Simulation summary

## Ir₄Si₁₀Y₅ (space group P4/mbm, tetragonal)
r²SCAN results
theoretical band-gap energy: 0.00 eV
measured: band gap = 0 eV (a metal, no gap)

## green phase BaCuO₅Tm₂
HSE06 results
remark: 4f levels left out
theoretical band-gap energy: 3.76 eV

## Ni₅Rh₆W (space group C2/m, monoclinic)
HSE06 results
theoretical band-gap energy: 0.00 eV

## Ca₂O₈SrV₂ (space group R3̄, rhombohedral)
HSE06 results
theoretical band-gap energy: 5.32 eV

## PdRh₄Sn₃Sr₂ (space group P4̄m2, tetragonal)
r²SCAN results
theoretical band-gap energy: 0.00 eV

## Cr₃RhTe₈ (space group R3̄m, rhombohedral)
HSE06 results
theoretical band-gap energy: 0.00 eV

## Cr₅LiS₈ (space group Cm, monoclinic)
r²SCAN results
theoretical band-gap energy: 1.33 eV

## Cr₂O₁₂P₃ (space group R3̄c, rhombohedral)
r2SCAN+U results
theoretical band-gap energy: 0.00 eV

## Na2HgGeO4 (space group Pmn21)
HSE06 results
theoretical band-gap energy: 2.84 eV

## HfNiPd₆ (space group P4/mmm, tetragonal)
r²SCAN results
theoretical band-gap energy: 0.00 eV

## Eu₂O₂S₂VZn (space group P3m1, trigonal)
HSE06 results
theoretical band-gap energy: 0.97 eV

## AgCu₂O₄ (space group I4₁/a, tetragonal)
HSE06 results
theoretical band-gap energy: 0.00 eV

## ITeY (space group Pmmn, orthorhombic)
HSE06 results
theoretical band-gap energy: 2.04 eV

## AuCsNpS₃ (space group Cmcm, orthorhombic)
HSE06 results
theoretical band-gap energy: 1.87 eV

## Bi₂Fr₄Hg (space group R3̄m, rhombohedral)
HSE06 results
theoretical band-gap energy: 0.61 eV

## Y2RuIr3P4 (space group P-4m2)
r²SCAN results
theoretical band-gap energy: 0.00 eV

## Ba₂BiCuS₅ (space group Cmc2₁, orthorhombic)
r2SCAN+rVV10 results
theoretical band-gap energy: 0.00 eV

## AcBr₆K₃ (space group P2₁/c, monoclinic)
r2SCAN+rVV10 results
theoretical band-gap energy: 5.15 eV

## Li₂NbOs₂Si₂Ta (space group P4̄m2, tetragonal)
HSE06 results
theoretical band-gap energy: 0.80 eV

## B₄NiO₁₀Sc₂ (space group P2₁/c, monoclinic)
r2SCAN+U results
theoretical band-gap energy: 3.80 eV

## Cd₂Mg₂RbSb₃ (space group P4̄m2, tetragonal)
HSE06 results
theoretical band-gap energy: 0.95 eV

## IrRh₇ (space group Fm3̄m, cubic)
r²SCAN results
theoretical band-gap energy: 0.00 eV

## Cu₂HfLi₂Te₄ (space group C2/m, monoclinic)
HSE06 results
theoretical band-gap energy: 0.00 eV

## C8H6BrN (space group P-1)
HSE06 results
theoretical band-gap energy: 4.41 eV